Simulation summary

- hexagonal InCu$_{3}$Au$_{2}$(10$\bar{1}$0) in P$\bar{6}$2m, hexagonal, 12.7 Å film: r2SCAN+SOC electron work function 4.83 eV
- tetragonal InTi$_{8}$(100) in I4/mmm, tetragonal, 13.3 Å film: hybrid DFT (HSE06) electron work function 3.19 eV
- tetragonal Cu$_{2}$BaSb$_{2}$(100) in P4/nmm, tetragonal, 6.9 Å film: DFT (r2SCAN) density of states within about 0.2 eV of the Fermi energy 0.431 states/eV per atom
- hexagonal AlCuNiZr(11$\bar{2}$0) in P$\bar{6}$m2, hexagonal, 10.3 Å film: DFT (PBEsol) specific surface energy 2.11 J/m^2
- La8P4Se2S in C2/m: DFT (r2SCAN) shear sound speed (polycrystalline) 2.693 km/s, Debye temperature Θ$_{D}$ from the average sound velocity 289.2 K
- A15 Nb3Si in Pm-3n, Ge substituting for Si, 1 in 8: r2SCAN+SOC substitution energy E$_{sub}$ 0.29 eV
- BaSr2Ca4 in P3m1, (11-20) surface, 10.0 Å film: DFT (PBEsol) specific surface energy 0.47 J/m^2
- SnGeN2 in Ima2: r2SCAN+D3(BJ) V/N 13.7 Å³/atom
- orthorhombic InZr$_{3}$N in Cmcm, orthorhombic: DFT (r2SCAN) density of states within about 0.4 eV of the Fermi energy 0.529 states/eV per atom
- hexagonal In$_{3}$AgAu$_{2}$Ca$_{3}$ in P$\bar{6}$2m, hexagonal: WC (remark: doubtful) density of states within about 0.2 eV of the Fermi energy 0.532 states/eV per atom
- monoclinic ReSrBa$_{2}$O$_{6}$ in C2/m, monoclinic, neutral O interstitial ($\mathrm{O_{i}}$), 30-atom cell: DFT (PBEsol) density of states within about 0.4 eV of the Fermi energy 0.314 states/eV per atom
- orthorhombic Al$_{4}$TaTi(010) in Cmcm, orthorhombic, 6.1 Å film: DFT (PBEsol) specific surface energy 1.95 J/m^2
- cubic Al$_{3}$Np in Pm$\bar{3}$m, cubic, neutral Np on the Al site ($\mathrm{Np_{Al}}$), 32-atom cell, Al-rich: DFT (r2SCAN) (remark: doubtful: it includes the strain energy of another functional's geometry) E$_{form}$ 2.57 eV
- monoclinic Ge$_{2}$Sn$_{4}$S$_{4}$TeSe in Cm, monoclinic: DFT (PBEsol) V/N 23.8 Å³/atom
- rhombohedral CrIn$_{2}$ScO$_{6}$ in R3, rhombohedral: hybrid DFT (HSE06) calculated largest gap near E$_{F}$ 3.468 eV, calculated E$_{LUMO}$ − E$_{HOMO}$ 3.468 eV, largest on-site spin moment 2.631 μ_B
- MgMnBi2S4Cl2 in C2/m: DFT (PBEsol) (remark: not the ground state) m$_{h}$* (harmonic average over directions) 0.729 m0, G$_{Hill}$ 25.24 GPa, polycrystalline Young's modulus (Hill) 63.66 GPa, largest on-site spin moment 4.199 μ_B, Poisson's ratio ν$_{H}$ in the Hill approximation 0.261, isotropic aggregate V$_{P}$ 3.838 km/s
- tetragonal AgBa$_{2}$O$_{4}$(001) in I4/mmm, tetragonal, 19.3 Å film: r2SCAN-L specific surface energy 0.52 J/m^2
- trigonal Ni$_{7}$Fe$_{2}$(0001) in P$\bar{3}$1m, trigonal, 12.0 Å film: DFT (PBEsol) magnetic moment per atom 1.10 μB per atom
- tetragonal SnAuCu in I4/mmm, tetragonal, Li dopant on an Au site ($\mathrm{Li_{Au}}$), 1 in 10: vdW-DF-cx density of states within about 0.4 eV of the Fermi energy 0.312 states/eV per atom
- ThCdNAs in R-3m, S substituting for N, 1 in 8: hybrid DFT (HSE06) calculated largest gap near E$_{F}$ 0.625 eV, calculated E$_{LUMO}$ − E$_{HOMO}$ 0.625 eV, net spin magnetization integrated over the cell 1 μ_B, largest on-site spin moment 0.054 μ_B
- cubic In$_{2}$Mg$_{6}$N(111) in Fm$\bar{3}$m, cubic, 15.3 Å film: HSEsol density of states within about 0.2 eV of the Fermi energy 0.368 states/eV per atom
- orthorhombic Cu$_{2}$CaO$_{3}$ in Pmmn, orthorhombic: rev-vdW-DF2 density of states within about 0.4 eV of the Fermi energy 0.280 states/eV per atom
- cubic Co$_{2}$NbMg(110) in Fm$\bar{3}$m, cubic, 4.2 Å film: r2SCAN+rVV10 density of states within about 0.2 eV of the Fermi energy 0.922 states/eV per atom, spin polarization P close to the Fermi level -39.77 %, largest on-site spin moment 1.130 μ_B
- cubic InCu$_{4}$Tb in F$\bar{4}$3m, cubic, Sc dopant on a Tb site ($\mathrm{Sc_{Tb}}$), 1 in 4: DFT (PBEsol) cell length a 7.095 Å, avg. dopant–NN distance (16 neighbors) 2.937 Å, per-atom volume change ΔV/V$_{0}$ -1.629 %